First-principles data

orthorhombic Cd₄OS₃ in #31, hole trapped by its own lattice distortion
functional: r²SCAN
remark: no self-trapped carrier was found
polaron self-trapping energy: 0.00 eV